Within GLLB-SC, monoclinic PbCdS2O6 (space group Pm, #6) (ε_biax = +1.5% in the (001) plane) is found to have a computed direct gap E_g,dir of 5.042 eV.

Within DFT (PBEsol), tetragonal Sr2ZrCrO6 (strontium zirconium chromium oxide) (space group P4/mmm, #123) is found to have an atomic volume of 12.6 Å³ per atom.

C3Si2 (space group R3m) (+1.5% biaxial strain in the (0001) plane) was studied in MEAM (force field), where its strain-induced change in total energy equals 5.976 meV/atom and its mean in-plane stress σ_∥ (positive = tensile) equals 6.950 GPa.

Within PBE+U, monoclinic Co2Al6B4O17 (space group Cm, #8) is found to have a formation energy from the elements of -2.97 eV per atom.

monoclinic ordered Sn0.25Si0.75O2 (space group C2/m, #12) (at 9 GPa) was studied in DFT (PBEsol), where its atomic volume equals 8.6 Å³ per atom.

Within LDA+U, T′-La2CuO4 (space group I4/mmm) (at 2 GPa) (remark: doubtful) is found to have an electronic DOS in a window of about ±0.2 eV centered on the Fermi energy of 0.156 states/eV per atom.

Within DFT (PBE), hexagonal HfMoN2 (hafnium molybdenum nitride) (space group P-6, #174) (+2% strain applied along the [0001] axis) is found to have an electronic DOS in a window of about ±0.4 eV centered on the Fermi energy of 0.206 states/eV per atom, a strain-induced change in total energy of 7.019 meV/atom and a longitudinal stress in uniaxial tension (+) or compression (−) of 9.442 GPa.

Within DFT (PBEsol), ZnHgTe2 (space group P4/mmm) is found to have an atomic volume of 25.1 Å³ per atom.